Q: What does hybrid DFT (HSE06) give for Mn on Ga's site next to a vacancy of Ga in wurtzite GaN (P63mc) (in its lowest form at each charge) (remark: the spin is unsure; not checked against measurements)?
A: The formation energy change ΔE_form of the defect in charge state 0 for a -1.5% hydrostatic change in cell volume is 49 meV, the formation energy change ΔE_form of the defect in charge state 0 for a +1.5% hydrostatic change in cell volume is -67 meV, the strain-induced shift in formation energy under -2% in-plane biaxial strain on (001), charge state q = 0 is 138 meV, the strain-induced shift in formation energy under +2% in-plane biaxial strain on (001), charge state q = 0 is -286 meV, the change in defect formation energy at -1% strain under uniaxial stress along [100] for charge state 0, most favorable orientation is 21 meV and the change in defect formation energy at +1% strain under uniaxial stress along [100] for charge state 0, most favorable orientation is -54 meV.

Q: What does hybrid DFT (HSE06) give for a nearest-neighbor Ga_Al–Hf_Al pair in AlN (most favourable atomic arrangement for each defect charge) (remark: not checked against measurements)?
A: The formation energy relative to the unstrained crystal at -1.5% hydrostatic volume strain, charge +1, Fermi energy at the valence band edge is 200 meV, the formation energy relative to the unstrained crystal at +1.5% hydrostatic volume strain, charge +1, Fermi energy at the valence band edge is -193 meV, the formation energy at -2% (001) biaxial strain relative to the unstrained crystal, charge state +1, Fermi level at the valence band maximum is 301 meV, the formation energy at +2% (001) biaxial strain relative to the unstrained crystal, charge state +1, Fermi level at the valence band maximum is -298 meV, the formation enthalpy change of the defect in charge state +1 with uniaxial loading along [100] to -1% strain, preferred orientation, Fermi energy at the valence-band edge is 47 meV and the formation enthalpy change of the defect in charge state +1 with uniaxial loading along [100] to +1% strain, preferred orientation, Fermi energy at the valence-band edge is -53 meV.

Q: What does hybrid DFT (HSE06) give for a nearest-neighbor Sc_Hf–Y_Hf pair in monoclinic HfO₂ (P2₁/c) (most favourable atomic arrangement for each defect charge) (remark: the pair may not be bound; not checked against measurements)?
A: The formation energy relative to the unstrained crystal at -1.5% hydrostatic volume strain, charge -2, Fermi energy at the valence band edge is 173 meV, the formation energy relative to the unstrained crystal at +1.5% hydrostatic volume strain, charge -2, Fermi energy at the valence band edge is -150 meV, the formation energy at -2% (001) biaxial strain relative to the unstrained crystal, charge state -2, Fermi level at the valence band maximum is 457 meV, the formation energy at +2% (001) biaxial strain relative to the unstrained crystal, charge state -2, Fermi level at the valence band maximum is -371 meV, the formation energy change ΔE_form at the VBM for defect charge -2 (uniaxial stress ∥ [100], -1% strain) is 126 meV and the formation energy change ΔE_form at the VBM for defect charge -2 (uniaxial stress ∥ [100], +1% strain) is -127 meV.

Q: What does hybrid DFT (HSE06) give for a nearest-neighbor Ga_Si–Cuᵢ pair in alpha-quartz SiO₂ (most favourable atomic arrangement for each defect charge) (remark: the supercell may bias an open shell's anisotropy; not checked against measurements)?
A: The formation energy relative to the unstrained crystal at -1.5% hydrostatic volume strain, charge +1, Fermi energy at the valence band edge is 44 meV, the formation energy relative to the unstrained crystal at +1.5% hydrostatic volume strain, charge +1, Fermi energy at the valence band edge is -34 meV, the formation energy at -2% (001) biaxial strain relative to the unstrained crystal, charge state +1, Fermi level at the valence band maximum is 178 meV, the formation energy at +2% (001) biaxial strain relative to the unstrained crystal, charge state +1, Fermi level at the valence band maximum is -130 meV, the formation enthalpy change of the defect in charge state +1 with uniaxial loading along [100] to -1% strain, preferred orientation, Fermi energy at the valence-band edge is 16 meV and the formation enthalpy change of the defect in charge state +1 with uniaxial loading along [100] to +1% strain, preferred orientation, Fermi energy at the valence-band edge is -69 meV.